{"compound": "a free-standing (001) film of 6 cation layers cut from polar orthorhombic (Pca21) ZrO2", "system": "polar axis c, with 1 H2O taken up on each face and 1 × (H⁺ taken off on the positive face and H⁺ added on the negative face) per 27 Å² cell", "method": "HSE06 on r²SCAN+rVV10 geometries", "remark": "not checked against measurements; sensitive to the arrangement of H; the k-mesh can miss a band edge", "electron affinity of the P+ face measured from the bulk E_C [eV]": 2.02, "electron affinity from the bulk CBM at the negative polar surface [eV]": 1.01}
{"compound": "a free-standing (010) film of 6 cation layers cut from polar orthorhombic (Pca21) Hf0.5Zr0.5O2", "system": "polar axis c, Hf and Zr in alternate planes, with 2 HCl taken up on each face per 27 Å² cell", "method": "HSE06 on r²SCAN+rVV10 geometries", "remark": "not checked against measurements; sensitive to the arrangement of H; the k-mesh can miss a band edge", "average bulk-based EA of the two surfaces [eV]": 3.81}